DFT results

When Cr2O5 (Pmmn) (at 600 K) is calculated with r2SCAN+U+rVV10, the phonon frequency below which 50% of the heat is carried for a grain size of 100 nm is 99 cm^-1 and the phonon frequency below which 90% of the heat is carried for a grain size of 100 nm is 593 cm^-1.
We ran HSE06 + SOC on electrons in CsCl-type TlI (Pm-3m) and found that its Seebeck coefficient (1e+18 cm⁻³ doping, 600 K) is -413 μV K⁻¹, its Seebeck coefficient (1e+19 cm⁻³ doping, 600 K) is -222 μV K⁻¹ and its Seebeck coefficient (1e+20 cm⁻³ doping, 600 K) is -77 μV K⁻¹.
When monoclinic MgAlO$_5$P (P2$_1$/c, monoclinic) (calculated at 600 K) is calculated with r2SCAN meta-GGA, the κ$_{lat}$ is 4.7 W/mK, the κ$_{lat}$ without phonon-isotope scattering is 4.8 W/mK, the phonon thermal conductivity for a grain size of 100 nm is 3.6 W/mK, the lattice contribution to the thermal diffusivity is 1.7 mm²/s, the C$_V$ is 2.86 MJ/(m³ K) and the C$_v$-weighted anharmonic phonon linewidth as % of frequency is 2.8.
We ran r2SCAN + SOC on electrons in NaSCN (Pnma) and found that its maximum S²σ/τ at 300 K is 18 ×10¹⁰ W/(m K² s), its maximum S²σ/τ at 600 K is 42 ×10¹⁰ W/(m K² s) and its maximum S²σ/τ at 900 K is 54 ×10¹⁰ W/(m K² s).